{"formula": "tripotassium orthovanadate", "sg": "I-42m", "xc": "r²SCAN", "remark": "signs depend on the cell's orientation", "piezoelectric stress coefficient (e14) [C/m²]": -0.41, "piezoelectric stress coefficient (e36) [C/m²]": -0.47}
{"formula": "Mg2CdZnO4", "sg": "I-42m", "xc": "r²SCAN", "remark": "signs depend on the cell's orientation", "piezoelectric stress coefficient (e14) [C/m²]": -0.76, "piezoelectric stress coefficient (e36) [C/m²]": -0.85}
{"formula": "BaPdTeO6", "sg": "P312", "xc": "r²SCAN", "remark": "signs depend on the cell's orientation", "piezoelectric stress coefficient (e14) [C/m²]": -0.06, "piezoelectric stress coefficient (e22) [C/m²]": -0.34}
{"formula": "La3Si2O7Cl3", "sg": "P2_1", "xc": "r²SCAN", "remark": "signs depend on the cell's orientation", "piezoelectric stress coefficient (e34) [C/m²]": -0.27, "piezoelectric stress coefficient (e36) [C/m²]": 0.16}
{"formula": "InAlN2", "sg": "Pmc21", "xc": "r²SCAN", "remark": "signs depend on the cell's orientation", "piezoelectric stress coefficient (e15) [C/m²]": 0.41, "piezoelectric stress coefficient (e24) [C/m²]": 0.42, "piezoelectric stress coefficient (e31) [C/m²]": 0.56, "piezoelectric stress coefficient (e32) [C/m²]": 0.61, "piezoelectric stress coefficient (e33) [C/m²]": -1.17}
{"formula": "YBiCu2O2S2", "sg": "P4mm", "xc": "r²SCAN", "remark": "signs depend on the cell's orientation", "piezoelectric stress coefficient (e15) [C/m²]": -0.83, "piezoelectric stress coefficient (e31) [C/m²]": 0.10, "piezoelectric stress coefficient (e33) [C/m²]": -0.43}
{"formula": "Mg2CdZnS4", "sg": "I-42m", "xc": "r²SCAN", "remark": "signs depend on the cell's orientation", "piezoelectric stress coefficient (e14) [C/m²]": -0.26, "piezoelectric stress coefficient (e36) [C/m²]": -0.28}
{"formula": "Ba2BiO4", "sg": "C2", "xc": "r²SCAN", "remark": "signs depend on the cell's orientation", "piezoelectric stress coefficient (e34) [C/m²]": 0.04, "piezoelectric stress coefficient (e36) [C/m²]": -0.08}